Computed values

Task: estimate the DFT (PBEsol) result for P21/c HfO2 with 12.5% La on the cation sublattice, 3.12% compensating vacancies on the O sublattice and sequential dopant filling of adjacent (010) cation planes (indexed in the polar cell) (stress-free, Hf28La4O62 cell).
Answer: mean static dielectric constant at fixed strain 20.3, lowest principal static dielectric constant at constant strain 17.7, intermediate principal clamped static permittivity ε^S 20.8 and maximum principal static dielectric constant, strain-clamped 22.4

Q: What does HSE06 ΔSCF on r2SCAN+rVV10 geometries give for a Mo atom (bonded to 2 O and 2 Cl, and to 2 N of the surface) of intact adsorbed MoO2Cl2 on AlN(10-10), with one NH2 on each top Al and one H on each top N (coverage 1.08 per nm²) (remark: not checked against measurements; less sure, as electrons probably drifted into a level that the hole pulls down; less sure for a transition metal in a compound)?
A: The Mo 3d5/2 core-electron binding energy shift (ΔCEBE) from Mo attached to 2 O and 2 Cl in an isolated MoO2Cl2 molecule is -3.41 eV.

Q: What does harmonic transition-state theory on optB88-vdW//rev-vdW-DF2 give for the reaction Ir(CH2CHCH2)(CO)3* → Ir(CH2CCH2)(CO)3* + H* on Ir(211) precovered with 7.7 NH per nm² (1.82 nm² cell) (remark: the same calculation in rev-vdW-DF2 missed its lab check on clean surfaces' barriers; an adsorbed state may be short-lived; it may split as it lands; the barrier may be far too high, as the path may not begin at the reactant's lowest pose; may be too fast, as any rise to the separated fragments isn't counted)?
A: The decadic logarithm of the forward rate coefficient in s⁻¹ at 200 °C is 8.0, the decadic logarithm of the forward rate coefficient in s⁻¹ at 300 °C is 8.9 and the decadic logarithm of the forward rate coefficient in s⁻¹ at 400 °C is 9.5.

Task: estimate the DFT (r2SCAN) result for a Zn atom (bonded to 5 O; 2.80 Å from the defect) at an O vacancy holding two H (charge +2; as one H on metal and a hydroxyl; the missing O was bonded to 2 In and 2 Zn; nearest metals In at 1.9 Å, Zn at 2.1 Å, Zn at 2.2 Å, Ga at 3.1 Å and In at 3.2 Å) in amorphous In-Ga-Zn-O (In:Ga:Zn = 1:1:4) (remark: such values missed their lab check; a learned potential made the glass).
Answer: electric quadrupole interaction constant C_Q(⁶⁷Zn) -31.1 MHz and quadrupole asymmetry parameter η 0.87

Task: estimate the r2SCAN on r2SCAN+rVV10 geometries result for a surface Si atom (bonded to F and 3 Si, and to O of the adsorbate; 1.4 Å below the adsorbate-free surface's top heavy atom) beside reacted RuO4 (split into O2Ru (on Si) and 2 × O (on Si)) on Si(100)-(2×1) with two F atoms per dimer, one at each end (coverage 0.85 per nm²) (remark: other products may be lower).
Answer: ground-state partial charge on Si from Bader analysis 1.53 e and q_Bader(Si) with the core hole (hole charge included) 0.50 e

Q: What does optB88-vdW//rev-vdW-DF2 give for HI* dissociation into H* and I* on CO-covered Rh(111) (CO coverage 9.9 nm⁻²) (1.01 nm² cell) (remark: not checked against measurements; the layer rearranges into a higher form than its reference, and a lower one may exist)?
A: The reaction energy at infinite separation of the adsorbed species is -1.14 eV.

Task: estimate the DFT (r2SCAN) result for an O atom (bonded to 1 Ga and 2 Zn at 1.82 to 1.97 Å) in amorphous In-Ga-Zn-O (In:Ga:Zn = 1:3:6) (defect-free, quenched sample 8) (remark: such values missed their lab check; a learned potential made the glass).
Answer: nuclear quadrupole coupling constant C_Q of ¹⁷O 5.14 MHz and quadrupole asymmetry parameter η 0.36

Q: What does LC-ωPBE-D3(BJ)/SMD//B3LYP-D4 give for the aqueous cleavage of the Zr-O bond of Zr(OH)3-OZr(OH)3 (a cluster model of ZrO2) by oxalic acid (3 further explicit waters, etchant at 1 mol/L, a path on which the metal first binds the new group) (remark: this method missed its lab check; the change with temperature is unreliable; the metal has fewer neighbors than in many solids, so may react far more easily than its film; the metal may hold too few waters; ωB97M-V's barriers on metals are below measured ones; forms with a further bridge, which can be much lower, were left out)?
A: The log10(k_Eyring/s⁻¹) per bond at 80 °C with 1 mol/L etchant is 5.2.

Q: What does DFT (r2SCAN) give for an O atom (bonded to 4 Zn; 3.70 Å from the defect) at an O vacancy with one H 3.7 Å away (charge +1; as H on metal; the missing O was bonded to 3 In and 2 Zn; the metals nearest to the vacant site are Zn at 2.2 Å, In at 2.2 Å, In at 2.3 Å, In at 2.5 Å and Zn at 2.5 Å) in amorphous In-Ga-Zn oxide (In:Ga:Zn = 2:1:3) (remark: not checked against measurements; a learned potential made the glass; without the cell's charged background, about 0.2 eV higher per unit of positive charge; with the core hole its sign may differ)?
A: The initial-state O 1s core-level shift (CLS) from the mean O binding energy in the defect-free film is -0.28 eV and the defect-induced initial-state shift in the O 1s binding energy of the same atom is -0.13 eV.

Q: What does PBEsol ΔSCF on r2SCAN+rVV10 geometries give for an F atom (bonded to Si of the surface) of reacted WF6 (split into F5W (on N) and F (on Si)) on amorphous Si3N4 with 4.3 F and 4.3 NH per nm² (coverage 0.86 per nm²) (remark: its lab check passed, but had no case like this; one small patch, and a learned potential made the glass; the surface is metastable, as it has a lower form; other products may be lower)?
A: The F 1s core ionization energy (relative to the vacuum level of the surface with no adsorbate, calibrated using one experimental peak) is 691.11 eV.

Task: estimate the HSE06 on r2SCAN geometries result for a Zn atom (bonded to 5 O; 3.79 Å from the defect) at an O vacancy holding one H (charge -1; as H on metal; the missing O was bonded to 1 In and 2 Ga; nearest metals Ga at 1.9 Å, In at 2.0 Å, Ga at 2.5 Å, Zn at 2.7 Å and In at 3.1 Å) in amorphous In-Ga-Zn-O (In:Ga:Zn = 1:2:1) (remark: such values missed their lab check; a learned potential made the glass; metals trap two of the electrons, and in HSE06 such forms are almost never as stable as charge +1; includes a lasting rearrangement of the glass).
Answer: electric quadrupole interaction constant C_Q(⁶⁷Zn) -12.2 MHz

Q: What does r2SCAN+rVV10 give for perovskite-type SrTiO3 in which sodium replaces 2 of the strontium atoms and niobium replaces 2 of the titanium atoms in 8 formula units (one quasi-random cell, stress-free) (remark: not checked against measurements)?
A: The formation energy relative to 0.75 perovskite SrTiO3 + 0.25 perovskite NaNbO3 is 61.9 meV per formula unit.

Q: What does DFT (PBEsol) give for the band of the antisymmetric Mo-C stretch of C bonded to three Mo, O and W (the 3rd highest in wavenumber of 3 such; one mode per cell) at the reacting site after the step W(CO)6 → W(CO)5* + CO* on clean Mo(110) (1.1 nm² cell) (remark: the product may have lower forms)?
A: The average length of the bonds undergoing the stretching vibration is 2.195 Å.

Q: What does ωB97M-V/C-PCM//B3LYP-D4 give for the Hf(OH)3-NHHf(OH)3 + HF reaction in water (Hf–N cleavage, cluster model of an oxidized Hf nitride surface) (3 further explicit waters, etchant at 1 mol/L, a path on which the metal first binds the new group) (remark: this method missed its lab check; includes the metal's uptake of water; the metal may hold too few waters; forms with a further bridge, which can be much lower, were left out)?
A: The ΔG(separated reactants → intermediate) at 25 °C, with the bond still intact and a new ligand other than water on the metal is -265.1 kJ mol⁻¹.

Q: What does PBEsol on rescaled r2SCAN geometries give for a S interstitial in CW [P-6m2] (S takes a site of C and pushes that atom out, under 1 bar of S2, if no compound forms) (remark: not checked against measurements)?
A: The log₁₀ solubility of S (S/host atomic ratio) at 100 °C is -71.7, the log₁₀ solubility of S (S/host atomic ratio) at 400 °C is -41.9 and the log₁₀ solubility of S (S/host atomic ratio) at 800 °C is -28.0.

Task: estimate the rev-vdW-DF2 result for an ordered monolayer of the thiol C11H24S (R-SH → RS* + ½ H2, R = undecyl) on clean Ta(110) (4.35 molecules per nm², 1 per cell).
Answer: number of gauche torsions along the tails, Ng 0 per cell, average number of bonds to the surface 4 per molecule and average S–Ta bond length (molecule–surface) 2.59 Å

Q: What does r2SCAN ΔSCF on r2SCAN+rVV10 geometries give for a surface O atom (bonded to Ga, and to Hf of the adsorbate; accepting an H bond from N; 0.1 Å below the adsorbate-free surface's top heavy atom) beside reacted Hf(NMe2)4 (split into C6H18HfN3 (on O) and C2H7N (with H from the slab, with no bond to the surface)) on GaN(10-10) with coadsorbed OH and H, one on each first-layer Ga and N atom, respectively (coverage 1.01 per nm²) (remark: its lab check passed, but had no case like this; other products may be lower)?
A: The O 1s core ionization energy (relative to the vacuum level of the surface with no adsorbate, calibrated using one experimental peak) is 534.14 eV.

Q: What does r2SCAN+rVV10 give for a Mo atom (bonded to 6 C) of intact adsorbed Mo(CO)6 on clean (001) face of TiSi2 in the C54 structure (coverage 0.64 per nm²) (remark: the thin slab distorts; the surface is metastable, as it has a lower form; at best metastable, as a reacted form is lower)?
A: The d_min(Mo–C) is 2.00 Å, the maximum Mo–C bond length is 2.26 Å and the vertical position with respect to the top non-H surface atom prior to adsorption is 2.4 Å.

Task: estimate the HSE06 on r2SCAN geometries result for a Ga atom (bonded to 4 O; 3.53 Å from the defect) at an O vacancy holding one H (charge +1; as H on metal; the missing O was bonded to 3 Ga; nearest metals Ga at 1.8 Å, Ga at 2.3 Å, Ga at 3.1 Å, Zn at 3.1 Å and Ga at 3.5 Å) in amorphous Ga-Zn-O with Ga:Zn = 5:1 (remark: such values missed their lab check; a learned potential made the glass).
Answer: ⁷¹Ga quadrupole coupling C_Q (eQV_zz/h) -23.5 MHz

Q: What does DFT (r2SCAN) give for Si on Ga's site at the perfect screw dislocation in GaP [F-43m] (Burgers vector 1/2⟨110⟩, line along ⟨110⟩, core structure: glide set, reconstructed with a double period, one defect per 15.4 Å of line) (remark: this method missed its lab check in Si)?
A: The binding energy to the dislocation in charge state +1 (positive = attractive) is 0.19 eV.

Q: What does DFT (PBEsol) give for non-polar orthorhombic HfO2 (space group Pbcn) co-doped with 6.25 cat.% Ba and 6.25 cat.% Mo (stress-free, one quasi-random Hf28Ba2Mo2O64 cell) (remark: not checked against measurements)?
A: The relative energy with respect to the ferroelectric Pca2_1 phase is 9.8 meV per formula unit.

Q: What does DFT (PBEsol) give for Si randomly substituted for Al in AlRu [Pm-3m] (11.8 per 100 lattice sites, or 24% of the Al sites)?
A: The density ρ is 8.23 g/cm³ and the volume change relative to the perfect crystal with the same number of lattice sites (uncertainty at least 0.5 percentage points) is -1.9 %.

Task: estimate the ωB97M-V//ωB97X-D3(BJ) result for the gas-phase dissociative ionization e⁻ + La(NH2)(NEtMe)2 → La(NEtMe)2 + NH2⁺ + 2 e⁻ (remark: not checked against measurements).
Answer: 0 K thermochemical threshold energy 15.23 eV

Task: estimate the r2SCAN ΔSCF on r2SCAN+rVV10 geometries result for an O atom (bonded to C, and to Hf of the surface; one of 3 alike) of intact adsorbed dicobalt hexacarbonyl tert-butylacetylene on hydroxylated (-111) surface of monoclinic HfO2 with 2.3 terminal and 2.3 bridging OH groups per nm² (coverage 0.76 per nm²) (remark: not checked against measurements; less sure, as electrons probably drifted into a level that the hole pulls down).
Answer: core-level O 1s binding-energy shift (relative to O bonded to C in gaseous CCTBA) -0.15 eV and final-state (screening) part of the O 1s shift (relative to O bonded to C in gaseous CCTBA) -1.04 eV

Q: What does DFT (r2SCAN) give for cleavage fracture on (11-20) planes in CSi [P6_3mc] (4H polytype) (remark: this method missed its lab check; leaves out plastic flow and lattice trapping)?
A: The Griffith K_Ic for the least tough crack-front direction is 1.71 MPa m^0.5 and the maximum Griffith mode-I fracture toughness over crack-front directions is 1.75 MPa m^0.5.

Task: estimate the hybrid DFT (HSE06) result for Os on Ti's site in tetragonal SrTiO3 [I4/mcm] (charge +3, spin 1/2, about C1 symmetry, nucleus: O with 1 Os at 1.87 Å, 1 Ti at 2.16 Å and 2 Sr at 2.81 to 2.82 Å, 1.87 Å from the atom with the most spin, mean of 2 alike) (remark: some of the distortion may be the host's own; the sign means little, as η is near 1).
Answer: quadrupolar coupling constant χ of oxygen-17 3.47 MHz and η 0.90

Q: What does r2SCAN ΔSCF on r2SCAN+rVV10 geometries give for an F atom (in a molecule with no bond to the surface; bonded to C; F-C 1.31 Å; one of 4 alike) of intact adsorbed hexafluorobutadiene on non-crystalline Al2O3 carrying 7.2 OH per nm² of surface (coverage 0.90 per nm²) (remark: its lab check passed, but had no case like this; one small patch, and a learned potential made the glass; the surface is metastable, as it has a lower form)?
A: The F 1s core ionization energy (relative to the vacuum level of the surface with no adsorbate, calibrated using one experimental peak) is 693.50 eV.

Q: What does G0W0 from r2SCAN + r2SCAN relaxation energies give for Pt replacing Hf in HfO4Si [I4_1/amd] (remark: spin-orbit coupling matters here, and is left out; less sure for a partly filled d or f shell; an unsure finite-size correction; the host's gap may be too narrow; not converged with the cell's size; not checked against measurements)?
A: The (-2/-4) level relative to the valence band maximum is 5.84 eV.

Q: What does r2SCAN ΔSCF give for an O atom (neighbours Zn at 1.98 Å (which has 4 O), In at 2.09 Å (5 O), In at 2.15 Å (5 O), In at 2.43 Å (5 O); 2.58 Å from the defect) at interstitial H (charge -1; as H on metal; nearest metals Zn at 1.8 Å, In at 1.8 Å, In at 2.7 Å, Zn at 3.3 Å and Zn at 3.3 Å) in amorphous In-Ga-Zn-O (In:Ga:Zn = 3:2:1) (remark: not checked against measurements; a learned potential made the glass; usually not the lowest form at this charge; without the cell's charged background, about 0.2 eV higher per unit of positive charge)?
A: The O 1s core-level shift (CLS) from the mean O binding energy in the pristine film is -0.17 eV.

Q: What does LAK on r2SCAN geometries give for a Ga atom (bonded to 4 O; to 5 O without the defect; 2.19 Å from the defect) at an O vacancy (charge 0; the missing O was bonded to 2 Ga and 1 Zn; nearest metals Ga at 1.6 Å, Zn at 1.7 Å, Ga at 2.2 Å, Ga at 2.6 Å and In at 3.3 Å) in amorphous In-Ga-Zn-O (In:Ga:Zn = 1:4:1) (remark: such values missed their lab check; a learned potential made the glass)?
A: The ⁷¹Ga quadrupole coupling C_Q (eQV_zz/h) is 21.4 MHz.

Q: What does r2SCAN+rVV10//rev-vdW-DF2 give for the surface reaction MoBr4* + SiI3* → MoBr3* + SiBrI3* on the mixed Mo/Si-terminated (110) surface of tetragonal MoSi2 (remark: the same calculation in rev-vdW-DF2 missed its lab check; the top lies below the separated reactants or products)?
A: The activation energy relative to the separately adsorbed reactants is 1.15 eV.

Q: What does hybrid DFT (HSE06) give for S replacing Si in zinc-blende Si0.5Ge0.5 (an ordered alloy, charge +1, spin 1/2, about Td symmetry, nucleus: Ge with 4 Si at 2.39 to 2.40 Å, 3.93 Å from the atom with the most spin, mean of 12 alike) (remark: the isotropic part lacks core polarization)?
A: The ⁷³Ge A-tensor principal component with the smallest absolute value is -1.74 MHz, the intermediate-magnitude principal value of the ⁷³Ge hyperfine tensor is -1.82 MHz and the principal component of A(⁷³Ge) with the largest absolute value is -2.07 MHz.